DFT results

HISS predicts that a tantalum dopant on a zirconium site (Ta_Zr) in monoclinic zirconium(IV) oxide (net spin 0 μB at charge +1 and 1 μB at charge 0) (remark: such values missed their lab check) has a vertical emission energy for radiative capture of an electron by the defect in charge state +1 of 0.11 eV and a vertical excitation energy from the defect level to the CBM, initial charge state 0 of 1.97 eV.
HISS gives a complex of a nitrogen dopant on an oxygen site and a gallium vacancy (N_O–V_Ga) in β-gallium sesquioxide in C2/m (on the Ga site with 4 O neighbours at a mean 1.84 Å and the O site with 3 Ga neighbours at a mean 1.87 Å, net spin 1 μB at charge -1 and 0 μB at charge -2, in a metastable form at charge -1) (remark: one charge is never the lowest (negative U); the host also self-traps holes; such values missed their lab check) a vertical photoluminescence energy for hole capture at charge -2 of 1.21 eV and a Franck-Condon photoionization energy for hole release from charge -1 of 4.87 eV.
DD-r²SCAN predicts that a complex of a germanium dopant on an aluminum site and a nitrogen vacancy (Ge_Al–V_N) in wurtzite aluminium nitride (net spin 0 μB at charge -2 and 1 μB at charge -3) (remark: such values missed their lab check) has a vertical emission energy for radiative capture of an electron by the defect in charge state -2 of 0.42 eV, a vertical excitation energy from the defect level to the CBM, initial charge state -3 of 2.31 eV, a vertical photoluminescence energy for hole capture at charge -3 of 4.34 eV and a Franck-Condon photoionization energy for hole release from charge -2 of 6.23 eV.
DFT (r2SCAN) gives molybdenum in an interstitial position (Moᵢ) in cubic gallium monoarsenide (net spin 2 μB at charge +2 and 1 μB at charge +1) (remark: such energies were too low in their lab check) a vertical emission energy for radiative capture of an electron by the defect in charge state +2 of 0.62 eV, a vertical excitation energy from the defect level to the CBM, initial charge state +1 of 0.91 eV and a Franck-Condon photoionization energy for hole release from charge +2 of 0.34 eV.
hybrid DFT (HSE06) gives Fe on Ga's site next to a vacancy of N in wurtzite GaN in P63mc (net spin 5 μB at charge +1 and 4 μB at charge 0) (remark: such energies were too low in their lab check) a vertical emission energy for radiative capture of an electron by the defect in charge state +1 of 1.16 eV, a vertical excitation energy from the defect level to the CBM, initial charge state 0 of 2.20 eV, a vertical photoluminescence energy for hole capture at charge 0 of 1.01 eV and a Franck-Condon photoionization energy for hole release from charge +1 of 2.06 eV.
HISS gives a molybdenum dopant on a titanium site (Mo_Ti) in rutile titanium(IV) oxide (net spin 0 μB at charge +2 and 1 μB at charge +1) (remark: depends on the cell's size; such values missed their lab check) a vertical emission energy for radiative capture of an electron by the defect in charge state +2 of 0.51 eV and a vertical excitation energy from the defect level to the CBM, initial charge state +1 of 2.89 eV.
HISS gives In on Si's site next to S on Si's site in diamond cubic Si in Fd-3m (net spin 0 μB at charge +1 and 1 μB at charge 0) (remark: such values missed their lab check) a vertical emission energy for radiative capture of an electron by the defect in charge state +1 of 0.14 eV, a vertical excitation energy from the defect level to the CBM, initial charge state 0 of 0.23 eV, a vertical photoluminescence energy for hole capture at charge 0 of 1.19 eV and a Franck-Condon photoionization energy for hole release from charge +1 of 1.28 eV.
DD-r²SCAN predicts that a complex of a zirconium dopant on a silicon site and an oxygen self-interstitial (Zr_Si–Oᵢ) in quartz (silicon(IV) oxide) in P3₂21 (net spin 2 μB at charge +2 and 1 μB at charge +1) (remark: it has rearranged away from the named sites; such values missed their lab check) has a vertical emission energy for radiative capture of an electron by the defect in charge state +2 of 5.89 eV and a Franck-Condon photoionization energy for hole release from charge +2 of 4.69 eV.
hybrid DFT (HSE06) predicts that a complex of a barium dopant on a hafnium site and a fluorine dopant on an oxygen site (Ba_Hf–F_O) in monoclinic hafnium(IV) oxide (on the O site with 3 Hf neighbours at a mean 2.08 Å, net spin 0 μB at charge +1 and 1 μB at charge 0) (remark: one charge is never the lowest (negative U); such energies were too low in their lab check) has a vertical emission energy for radiative capture of an electron by the defect in charge state +1 of 0.24 eV.
DFT (r2SCAN) gives an oxygen divacancy (V_O–V_O) in ordered Hf₀.₅Zr₀.₅O₂ in Pc (on the O site with 2 Hf + 1 Zr neighbours at a mean 2.11 Å and the O site with 2 Hf + 2 Zr neighbours at a mean 2.19 Å, net spin 0 μB at charge +2 and 1 μB at charge +1) (remark: a lower electronic state was found; the host also self-traps holes; such energies were too low in their lab check) a vertical photoluminescence energy for hole capture at charge +1 of 1.92 eV and a Franck-Condon photoionization energy for hole release from charge +2 of 4.15 eV.
DD-r²SCAN predicts that oxygen on a lattice site (O_C) in cubic diamond (carbon) (net spin 1 μB at charge +1 and 0 μB at charge 0) (remark: the spin is unsure; may be a broken-symmetry spin state; such values missed their lab check) has a vertical emission energy for radiative capture of an electron by the defect in charge state +1 of 2.35 eV, a vertical excitation energy from the defect level to the CBM, initial charge state 0 of 4.30 eV, a vertical photoluminescence energy for hole capture at charge 0 of 1.29 eV and a Franck-Condon photoionization energy for hole release from charge +1 of 3.23 eV.